With DFT (LDA), we obtain for ordered Al0.5Ga0.5P (P-4m2, no. 115) (-2.25% uniaxial deformation along [110], cell otherwise fixed) a strain energy E_s of 4.303 meV atom⁻¹ and a tension-positive uniaxial stress of -3.079 GPa.

Calculations on a two-dimensional structure of GST124 (GeSb2Te4) (uniaxial ΔL/L_0 = +0.5% along the in-plane direction orthogonal to a shortest lattice vector) with DFT-PBEsol yield a strain energy E_s of 0.094 meV atom⁻¹ and a uniaxial membrane stress (negative in compression) of 0.453 N/m.

With PET-MAD-S 1.6 (machine-learned potential), we obtain for ordered TiTa0.5Nb0.5Ru2 (P4/mmm, no. 123) (+2.4% isotropic strain within the (001) plane) a strain energy E_s of 14.84 meV atom⁻¹ and a half-trace of the in-plane stress tensor (compression negative) of 6.667 GPa.

Calculations on CsPbBrCl2 perovskite (P4/mmm, no. 123) (uniaxially strained by +0.75% along [001]) with DFT-PBE yield a strain energy E_s of 0.233 meV atom⁻¹, a tension-positive uniaxial stress of 0.309 GPa and a directional harmonic mean hole mass ⟨1/m_h*⟩⁻¹ of 0.196 m0.

With PET-OMat-S (machine-learned potential), we obtain for CoNiB2 (Pmn21, no. 31) (uniaxially strained by -0.5% along [100]) a strain energy E_s of 0.171 meV atom⁻¹ and a tension-positive uniaxial stress of -1.374 GPa.

With r²SCAN+rVV10, we obtain for half-Heusler YNiBi (F-43m) (-3% biaxial strain in the (001) plane) a strain energy E_s of 28.70 meV atom⁻¹ and a half-trace of the in-plane stress tensor (compression negative) of -7.362 GPa.

Calculations on BaMg2Bi2 (P-3m1) (-1.2% uniaxial strain along [0001]) with PET-OMat-S (machine-learned potential) yield a strain energy E_s of 0.772 meV atom⁻¹ and a tension-positive uniaxial stress of -0.575 GPa.

With PET-OMat-S (machine-learned potential), we obtain for a two-dimensional structure of HfPt3Se8 (biaxially strained in plane by +0.8%) a strain energy E_s of 1.103 meV atom⁻¹ and a mean in-plane 2D stress (positive = tensile) of 0.552 N/m.

Calculations on tetragonal barium titanate (P4mm, no. 99) (+2.4% uniaxial deformation along [110], cell otherwise fixed) with DFT-PBEsol yield a strain energy E_s of 6.912 meV atom⁻¹ and a tension-positive uniaxial stress of 7.362 GPa.

Calculations on NbAlB4 (Pmmm, no. 47) (+2.4% isotropic strain within the (100) plane) with PET-MAD-S 1.6 (machine-learned potential) yield a strain energy E_s of 14.23 meV atom⁻¹ and a half-trace of the in-plane stress tensor (compression negative) of 10.30 GPa.

Calculations on HfZrTiSiO8 (P2, no. 3) (+2% isotropic strain within the (100) plane) with DFT (LDA) yield a strain energy E_s of 6.519 meV atom⁻¹ and a half-trace of the in-plane stress tensor (compression negative) of 4.458 GPa.

Calculations on BaFe2S4 (I4/m, no. 87) (-1.5% uniaxial deformation along [001], cell otherwise fixed) with AM05 yield a strain energy E_s of 2.602 meV atom⁻¹ and a tension-positive uniaxial stress of -2.878 GPa.

With PET-OMAD-S (machine-learned potential), we obtain for monoclinic zirconia (P21/c, no. 14) (-1.5% isotropic strain within the (001) plane) a strain energy E_s of 6.331 meV atom⁻¹ and a half-trace of the in-plane stress tensor (compression negative) of -5.640 GPa.

Calculations on Sr3HfTi2O9 (P-3m1, no. 164) (-1.5% isotropic strain within the (0001) plane) with MACE-MPA-0 (machine-learned potential) yield a strain energy E_s of 6.133 meV atom⁻¹ and a half-trace of the in-plane stress tensor (compression negative) of -5.171 GPa.

With PET-OMat-S (machine-learned potential), we obtain for iron monoboride (FeB) (Pnma, no. 62) (+2% equibiaxial strain in (010), other strain components zero) a strain energy E_s of 10.11 meV atom⁻¹ and a half-trace of the in-plane stress tensor (compression negative) of 9.659 GPa.

With PET-MAD-S 1.6 (machine-learned potential), we obtain for alpha-quartz SiO2 (P3221) (+3% uniaxial strain along [0001], other dimensions held) a strain energy E_s of 3.699 meV atom⁻¹ and a tension-positive uniaxial stress of 3.069 GPa.

With PET-OMat-S+D3(BJ) (machine-learned potential), we obtain for AlB5N6 (P3m1, no. 156) (uniaxially strained by +2% along [1-100]) a strain energy E_s of 5.666 meV atom⁻¹ and a tension-positive uniaxial stress of 13.52 GPa.

With MACE-MPA-0 (machine-learned potential), we obtain for ordered TiTaSi1.5Ge0.5 (Pmm2, no. 25) (+2.4% isotropic strain within the (001) plane) a strain energy E_s of 12.55 meV atom⁻¹ and a half-trace of the in-plane stress tensor (compression negative) of 5.267 GPa.

With PET-OMAD-S (machine-learned potential), we obtain for PdCo2Si6 (P-3m1, no. 164) (-1.5% isotropic strain within the (10-10) plane) a strain energy E_s of 4.462 meV atom⁻¹ and a half-trace of the in-plane stress tensor (compression negative) of -3.398 GPa.

Calculations on Ni7Al2Ga2 (P-6m2, no. 187) (-2% isotropic strain within the (0001) plane) with PET-OMat-S (machine-learned potential) yield a strain energy E_s of 11.77 meV atom⁻¹ and a half-trace of the in-plane stress tensor (compression negative) of -7.856 GPa.

Calculations on CoNiAl3 (R3m, no. 160) (-1% isotropic strain within the (0001) plane) with EAM (force field) yield a strain energy E_s of 2.955 meV atom⁻¹ and a half-trace of the in-plane stress tensor (compression negative) of -3.679 GPa.

Calculations on rock-salt zirconium nitride (Fm-3m, no. 225) (+2% isotropic strain within the (001) plane) with PET-MAD-S 1.6 (machine-learned potential) yield a strain energy E_s of 15.04 meV atom⁻¹ and a half-trace of the in-plane stress tensor (compression negative) of 9.443 GPa.

Calculations on sodium hexafluoroantimonate (NaSbF6) (Fm-3m, no. 225) (uniaxially strained by -0.8% along [110]) with DFT-PBEsol yield a strain energy E_s of 0.058 meV atom⁻¹ and a tension-positive uniaxial stress of -0.109 GPa.

With PET-OMat-S (machine-learned potential), we obtain for a sheet of SnGeSb4Te8 (-0.8% uniaxial strain in its plane, at right angles to a shortest lattice vector) a strain energy E_s of 0.228 meV atom⁻¹ and a uniaxial membrane stress (negative in compression) of -0.381 N/m.